Computed values

β-Si3N4(0001) with NH2 at 6.0 × 10¹⁴ cm⁻² and NH at 6.0 × 10¹⁴ cm⁻², reaction N-H* + Si2H6 → N-SiH2(SiH3)* + H2 (first ligand exchange), 1.50 nm² cell | transition-state theory on RPBE//r²SCAN+rVV10 (remark: r2SCAN+rVV10 missed its lab check on barriers) | log10 of the barrier-crossing rate in s⁻¹ per vacant site from the gas phase at 100 °C and 1 Torr -21.9 | log10 of the barrier-crossing rate in s⁻¹ per vacant site from the gas phase at 200 °C and 1 Torr -17.0 | log10 of the barrier-crossing rate in s⁻¹ per vacant site from the gas phase at 300 °C and 1 Torr -13.8 | log10 of the barrier-crossing rate in s⁻¹ per vacant site from the gas phase at 400 °C and 1 Torr -11.5
α-cristobalite SiO2(101) with 4.9 single silanols per nm², reaction La-O-H* + InMe3 → La-O-InMe2* + CH4 (next cycle's ligand exchange; following O-H* + LaCp3 → O-La(C5H5)2* + CpH and then O-La(C5H5)2* + H2O → O-La(C5H5)(OH)* + CpH and then O-La(C5H5)(OH)* + H2O → O-La(OH)2* + CpH; the grafted La is bonded to two O and two OH of the surface), 1.63 nm² cell | transition-state theory on HSE06-D3(BJ)//r²SCAN+rVV10 (remark: r2SCAN+rVV10 missed its lab check on barriers; a higher saddle may lie on the way; the reference surface relaxed to a lower form; the starting fragment isn't quite the equation's) | log10 of the barrier-crossing rate in s⁻¹ per vacant site from the gas phase at 300 °C and 1 Torr 2.5 | log10 of the barrier-crossing rate in s⁻¹ per vacant site from the gas phase at 400 °C and 1 Torr 2.2 | base-10 logarithm of the forward reaction rate constant (s⁻¹) from the adsorbed complex at 100 °C 0.2 | base-10 logarithm of the forward reaction rate constant (s⁻¹) from the adsorbed complex at 200 °C 2.6 | base-10 logarithm of the forward reaction rate constant (s⁻¹) from the adsorbed complex at 300 °C 4.1 | base-10 logarithm of the forward reaction rate constant (s⁻¹) from the adsorbed complex at 400 °C 5.2
silicon (100)-(2×1) with a single bromine on each dimer atom, etch step (*Si)2(*SiBr)SiBr + H(g) → (*Si)(*SiBr)SiHBr + *Si• (H• breaking the Si-Si back bond), 1.18 nm² cell | transition-state theory on HSE06-D3(BJ)//r²SCAN+rVV10 (remark: this method missed its lab check on barriers; semilocal DFT tends to lower or remove radicals' barriers; the saddle may be that of another motion) | log10 r (r in s⁻¹ per free site) from the gas phase at 1 Torr, 25 °C 4.3 | log10 r (r in s⁻¹ per free site) from the gas phase at 1 Torr, 250 °C 4.7 | log10 r (r in s⁻¹ per free site) from the gas phase at 1 Torr, 600 °C 5.0
Ge(111), with one H on each top Ge atom, etch step I2(g) → I (on its neighbour I) + I (on the site's own Ge), with the surface's Ge-I parted (the first reaction of I2 near the Ge-Ge back bond of (*Ge)GeI3; once the site has reacted with 2 HI), 1.25 nm² cell | transition-state theory on RPBE//r²SCAN+rVV10 (remark: r2SCAN+rVV10 missed its lab check on barriers; another bond may react more easily) | log10 r (r in s⁻¹ per free site) from the gas phase at 1 Torr, 25 °C -5.6 | log10 r (r in s⁻¹ per free site) from the gas phase at 1 Torr, 250 °C -2.1 | log10 r (r in s⁻¹ per free site) from the gas phase at 1 Torr, 600 °C -0.1